Calculated properties

CaBGeP(100) surface (P4/nmm), 10.0-Å-thick slab by PBEsol → surface energy 0.75 J m-2
Fe3NiB2 (Fmm2), (110) surface, 5.4 Å film by PET-OMat-S (machine-learned potential) → surface energy 2.54 J m-2
CoCrSi2 (cobalt chromium silicide) (P2_1), (100)-oriented surface, 13.7-Å-thick slab by PBE → surface energy 2.44 J m-2
TiCuAl intermetallic (P3m1), (11-20)-oriented surface, 4.2-Å-thick slab by PBE → surface energy 1.44 J m-2
NaTl-type ZnLi(111) surface (Fd-3m), 7.0-Å-thick slab by PET-OMat-S (machine-learned potential) → surface energy 0.77 J m-2
TiMo intermetallic (Cmmm), (100)-oriented surface, 9.4-Å-thick slab by EAM (force field) → surface energy 2.02 J m-2
WMo intermetallic (Cmme), (110)-oriented surface, 5.1-Å-thick slab by PBE+rVV10L (remark: doubtful: it includes the strain energy of another functional's geometry) → surface energy 3.51 J m-2
orthorhombic ZnGeN2(010) surface (Pna2_1), 6.5-Å-thick slab by PBE → surface energy 1.53 J m-2
CoNi2Cu intermetallic (P4mm), (110)-oriented surface, 5.3-Å-thick slab by PET-OMat-S (machine-learned potential) → surface energy 2.27 J m-2
D019 AlZr3(0001) surface, 10.0-Å-thick slab by r2SCAN → surface energy 1.81 J m-2
Ca2Cu intermetallic (Pnma), (010)-oriented surface, 6.2-Å-thick slab by PBEsol → surface energy 0.70 J m-2
zinc-blende AlP(110) surface, 13.6-Å-thick slab by PBEsol (remark: doubtful: it includes the strain energy of another functional's geometry) → surface energy 0.99 J m-2
Co2CSe (Pmn21), (100) surface, 8.3 Å film by PBE → surface energy 0.41 J m-2
HfSiO(100) surface (P4/nmm), 4.9-Å-thick slab by rev-vdW-DF2 (remark: doubtful: it includes the strain energy of another functional's geometry) → surface energy 1.59 J m-2
TiSi (titanium silicide) (Fm-3m), (110)-oriented surface, 7.2-Å-thick slab by PBEsol (remark: doubtful: it includes the strain energy of another functional's geometry) → surface energy 2.16 J m-2
CdZnTe2 (cadmium zinc telluride) (R3m), (11-20)-oriented surface, 6.6-Å-thick slab by MACE-MPA-0 (machine-learned potential) → surface energy 0.17 J m-2